Simulation summary

Si₃Ge (P-4m2) doped with magnesium to 7.5×10²⁰ cm⁻³ (2.08% of the silicon sites), ordered alloy, neutral dopant supercell, mm2 site bonded to 2 Si and 2 Ge, cell not relaxed after doping (undoped r2SCAN lattice), no spin-orbit; TASK on r2SCAN geometries (remark: not checked against measurements; its carriers are neither clearly free nor bound; the valence band edge is ill-defined); dopant-induced energy shift of the lowest-lying state split from the valence-band edge: -0.737 eV; spectral weight of the lowest sublevel of the split valence band edge: 10 %; doping-induced shift of the second-lowest VBM-derived level: -0.669 eV; second-lowest-sublevel spectral weight of the split valence band edge Ev: 10 %; energy shift with doping of the third-lowest level split from the valence band edge: 0.275 eV; spectral weight of the third-lowest split valence-band-edge level: 78 %
Ga-Zn-O in the amorphous phase (Ga:Zn at. ratio 1:1), O atom (bonded to 2 Ga and 1 Zn; 2.85 Å from the defect) at interstitial H (charge -1; as H on metal; nearest metals Zn at 1.7 Å, Zn at 1.7 Å, Zn at 3.2 Å, Ga at 3.3 Å and Ga at 3.3 Å); DFT (r2SCAN) (remark: such values missed their lab check; a learned potential made the glass; usually not the lowest form at this charge); ¹⁷O quadrupolar coupling constant C_Q: 5.75 MHz; asymmetry parameter η of the electric field gradient tensor: 0.30
rutile tin dioxide (P4₂/mnm, No. 136), aluminum at the tin position adjacent to niobium at the tin position, +1 charge state, S = 1/2, symmetry close to Cs; PBEsol on HSE06 geometries; total aluminum spin population: -0.01 electrons; total niobium spin population: 0.00 electrons; total oxygen spin population: 1.03 electrons; total tin spin population: -0.03 electrons
MgO (magnesium oxide), boron at the magnesium position adjacent to an oxygen vacancy defect, charge +3, atom: B with 3 O at 1.40 to 1.41 Å and 3 Mg at 2.45 to 2.46 Å, part of the defect; DFT (r2SCAN); ground-state Bader charge of B: 2.33 e
Ruddlesden-Popper Sr₄Ti₃O₁₀ supercell (2 f.u.) in which Ca replaces 2 of the Sr atoms, lowest arrangement found, stress-free, space group Pc, the ideal Ruddlesden-Popper cell's axes a ≤ b; r2SCAN+rVV10 (remark: not checked against measurements; the Ruddlesden-Popper cell can't hold tilts that may lower it; includes local shifts around the defects); mean Ti polar displacement along the a axis: 0.027 Å; mean polar off-centring of titanium along the b axis: 0.027 Å; average c-axis polar displacement of titanium atoms: 0.007 Å
OH-terminated amorphous SiO₂ (4.1 OH nm⁻²), reaction O-H* + O-Pd(hfac)* → (O)2Pd* + Hhfac (later ligand exchange; following O-H* + Pd(hfac)2 → O-Pd(hfac)* + Hhfac; the grafted Pd is bonded to one O and one OH of the surface), slab area 1.45 nm² per cell; transition-state theory on HSE06-D3(BJ)//r2SCAN+rVV10 (remark: r2SCAN+rVV10 missed its lab check on barriers; may be largely strain; one patch of a glass that a learned potential made; the products lie above the transition state); base-10 logarithm of the first-order rate constant in s⁻¹ from the initial state at 100 °C: -5.8; base-10 logarithm of the first-order rate constant in s⁻¹ from the initial state at 200 °C: -1.9; base-10 logarithm of the first-order rate constant in s⁻¹ from the initial state at 300 °C: 0.7; base-10 logarithm of the first-order rate constant in s⁻¹ from the initial state at 400 °C: 2.5
C on Ga's site with added H near the interface of SiO2 on the polar faces of GaN, at a depth of 3.7 Å in GaN, measured from interface 1 between its Ga face (0001) and SiO₂; hybrid DFT (HSE06) (remark: one site in one model; the passivant doesn't stay bonded at the defect; not checked against measurements); H dissociation energy to an interstitial site 4.8 Å into GaN, EF at EV of GaN (positive if bound): 1.44 eV; dissociation energy to interstitial H 4.8 Å inside the GaN, Fermi level at the middle of the GaN band gap: 1.80 eV
beta-gallium oxide (C2/m, No. 12), interstitial oxygen, μ_tot(q = 0) = 0 μB, μ_tot(q = -1) = 1 μB, q = 0 in a metastable atomic configuration; DD-r2SCAN (remark: a lower electronic state was found; one charge is never the lowest (negative U); one vibration describes it poorly; from an extrapolated curve; such values missed their lab check); mean number of phonons emitted (Huang–Rhys factor) on relaxing in charge state -1 from the charge 0 geometry: 140
GaP(110) (clean surface), reaction H2Se(g) → SeH* + H* (dissociative adsorption; SeH goes to the Ga atom and H to the P atom) at two bonded surface atoms (bare Ga and bare P), slab area 1.25 nm² per cell; HSE06-D3(BJ)//r2SCAN+rVV10 (remark: r2SCAN+rVV10 missed its lab check on barriers); activation energy from the adsorbed state: 0.74 eV; TS energy relative to isolated reactants: -0.37 eV; reverse barrier: 1.20 eV
sinoite (disilicon dinitride oxide), fluorine at the oxygen position adjacent to oxygen on the nitrogen site, charge +1, spin 1/2, about C1 symmetry, nucleus: N with 3 Si at 1.71 to 1.74 Å, 1.71 Å from the atom with the most spin; hybrid DFT (HSE06) (remark: this charge is never the stable one); ¹⁴N isotropic hyperfine coupling constant: 22.3 MHz; dipolar hyperfine coupling T of ¹⁴N (A∥ = A_iso + 2T): 2.35 MHz; ¹⁴N nuclear quadrupole coupling constant: -2.24 MHz; ηQ: 0.31; N↑ − N↓ in the atom's Voronoi cell: 0.046 electrons; net s-electron spin within the atom's projector augmented-wave sphere: 0.007 electrons
SiH₂Cl on Si-terminated TaSi₂(10-12) with 6.5 I atoms per nm² preadsorbed, cell cross-section 1.53 nm^2; rev-vdW-DF2 (remark: an adsorbed state may be short-lived; the search may have missed a lower arrangement of the layer); net adsorbate charge (Bader partitioning of the electron density): -0.24 e; adsorbate-induced work function change: 0.09 eV; highest harmonic vibrational frequency of the adsorbate: 2194 cm^-1
Ta₂C (tantalum hemicarbide) (P-3m1, No. 164), gold diffusing by the vacancy mechanism, at a Ta lattice site with a paired Ta vacancy, rich limits bounded by the pure elements or by spontaneously forming vacancies, no competing compounds included; RPBE on r2SCAN geometries (remark: the same calculation in r2SCAN missed its lab check; diffusion in real samples may be far faster); diffusion activation energy at the equilibrium vacancy concentration under Ta-rich conditions: 7.24 eV; diffusion activation energy at the equilibrium vacancy concentration under C-rich conditions: 6.24 eV
Ir (iridium) (Fm-3m, No. 225), rhodium diffusing by the vacancy mechanism, Ir-site substitutional–vacancy pair, vacancy also on the Ir site; DFT (r2SCAN); Bader charge on Rh at the saddle point: 0.14 e; Rh magnetic moment at the saddle point: 0 μB; transition-state relaxation volume: -2.2 Å^3; shortest Rh-Ir interatomic distance at the saddle point: 2.69 Å
(2×1)-reconstructed Si(100) surface with each dimer atom capped by one H, surface Si atom (bonded to 4 Si, and to Cu of the adsorbate; 1.1 Å below the adsorbate-free surface's top heavy atom) beside the adsorbed product of the step Si-H* + Cu(acac)2 → Si-Cu(acac)* + Hacac, surface coverage 0.85 nm⁻²; PBEsol ΔSCF on r2SCAN+rVV10 geometries (remark: its lab check passed, but had no case like this; the product may have lower forms); EB(Si 2p3/2) (adsorbate-free surface E_vac = 0, calibrated to one experimental line): 104.20 eV; Si 2p3/2 relative binding energy (substrate line set to zero): 0.21 eV
gaseous CoCp2, name: bis(cyclopentadienyl)cobalt; binary-encounter-Bethe (BEB) theory on G0W0 levels//ωB97X-D3(BJ) (remark: not checked against measurements; a ground state's spin is unsure); total electron ionization cross section at 50 eV: 27.3 Å²; total electron ionization cross section at 70 eV: 28.9 Å²; total electron ionization cross section at 100 eV: 28.4 Å²; total electron ionization cross section at 200 eV: 23.1 Å²; total electron ionization cross section at 500 eV: 14.0 Å²; total electron ionization cross section at 1000 eV: 8.65 Å²
Ge(110), with one H on each top Ge atom, etch step (*Ge)(*GeH)2GeF + F2(g) → (*GeH)2GeF2 + *GeF (F2 breaking the Ge-Ge back bond), 1.36 nm² cell; HSE06-D3(BJ)//r2SCAN+rVV10 (remark: not checked against measurements); E(product) − E(separated reactants): -5.93 eV